Formula  Space group  Functional  Result
Rb2SrCdBr6  P21/c  r2SCAN+rVV10  E_form -1.8 eV/atom
orthorhombic Rb2Cd5As4  Cmcm  r2SCAN+rVV10  stiffness coefficient c11 83.2 GPa; stiffness coefficient c12 25.7 GPa; stiffness coefficient c13 28.6 GPa; stiffness coefficient c22 74.0 GPa; stiffness coefficient c23 19.2 GPa; stiffness coefficient c33 88.0 GPa
triclinic AgFeV2O7  P-1  r2SCAN+U  maximum spin moment within an atomic sphere 3.98 μ_B
Y5ScPd6  Immm  r2SCAN meta-GGA  interband part of Im ε(ω) at a photon energy of 0.5 eV 10; interband part of Im ε(ω) at a photon energy of 0.75 eV 4.7; interband part of Im ε(ω) at a photon energy of 1 eV 5.1; interband part of Im ε(ω) at a photon energy of 1.25 eV 12; interband part of Im ε(ω) at a photon energy of 1.5 eV 14; interband part of Im ε(ω) at a photon energy of 2 eV 7.6
monoclinic LiCd2InS4  Cm  r2SCAN meta-GGA  dNN(Li–S) 2.41 angstrom; dNN(In–S) 2.43 angstrom; dNN(Cd–S) 2.49 angstrom
tetragonal ScNiCu2  I4/mmm  r2SCAN meta-GGA  worst-axis resistivity scaling figure of merit ρ0 × λ 17.2 ×10⁻¹⁶ Ω m²
tetragonal Co2Al3  I4/mmm  r2SCAN meta-GGA  net magnetization 0.0 μ_B/atom
tetragonal Ca3Fe2Hf2SiO12  I41/acd  r2SCAN+U  c-axis electron effective mass 18 m_0
orthorhombic K3Al2Bi3  Cmcm  r2SCAN+rVV10  theoretical minimum vertical gap between the valence and conduction bands 0.58 eV; theoretical band gap including spin-orbit coupling 0.39 eV
trigonal Rb3As2Cl9  P-3m1  HSE06 hybrid DFT  theoretical minimum vertical gap between the valence and conduction bands 3.06 eV; theoretical band gap including spin-orbit coupling 3.04 eV
orthorhombic Ba3AgIn2  Cmmm  r2SCAN meta-GGA  mean net atomic charge of Ba from Bader analysis 1.11 e; mean net atomic charge of Ag from Bader analysis -1.16 e; mean net atomic charge of In from Bader analysis -1.09 e
tetragonal TaNb2W  P4/mmm  r2SCAN meta-GGA  tantalum 5d occupation number per atom 3.9; mean energy of the filled tantalum 5d states measured from the Fermi level -1.73 eV; niobium 4d occupation number per atom 4.3; mean energy of the filled niobium 4d states measured from the Fermi level -1.89 eV; tungsten 5d occupation number per atom 4.9; mean energy of the filled tungsten 5d states measured from the Fermi level -1.89 eV
NaCdZn2F7  Imma  r2SCAN meta-GGA  mean net atomic charge of Na from Bader analysis 0.91 e; mean net atomic charge of Cd from Bader analysis 1.53 e; mean net atomic charge of Zn from Bader analysis 1.52 e; mean net atomic charge of F from Bader analysis -0.78 e
triclinic Bi4(P2Se6)3  P-1  r2SCAN+rVV10 shifted to the HSE06 gap  theoretical optical absorption onset relative to Eg 0.19 eV; direct-transition absorption onset at α = 10 × 10⁴ cm⁻¹ 2.55 eV; direct optical absorption coefficient α at λ = 589 nm 0.00 per μm; theoretical maximum power conversion efficiency of a 0.5 μm thick solar cell from direct absorption 16.5 %
monoclinic BaAu2(SO4)4  C2/m  r2SCAN meta-GGA  Vzz(Ba) -3.05 ×10²¹ V/m²; EFG asymmetry (Ba) 0.22; magnitude of the Ba quadrupole coupling constant 17.4 MHz; highest-frequency Ba NQR line 8.77 MHz; Vzz(S) -4.80 ×10²¹ V/m²; EFG asymmetry (S) 0.78
C11H15CrN2O10  C2/c  r2SCAN+rVV10  Vzz(Cr) -2.51 ×10²¹ V/m²; EFG asymmetry (Cr) 0.95; magnitude of the Cr quadrupole coupling constant 9.10 MHz; highest-frequency Cr NQR line 5.19 MHz